elementary step Ir(CH$_2$CHCH$_2$)(CO)$_3$* → Ir(CH$_2$CHCH$_2$)(CO)$_2$* + CO* on Ir(111) at an O precoverage of 7.4 nm⁻², simulation cell of 1.61 nm² in the surface plane
functional: rev-vdW-DF2
iridium-oxygen distance in the activated complex (bond being broken): 2.74 angstrom
absolute value of the transition-state imaginary frequency, frozen slab: 103 cm⁻¹
net Bader charge on the adsorbate in the activated complex: -0.14 e
ZPE correction to E$_a$,fwd: -0.01 eV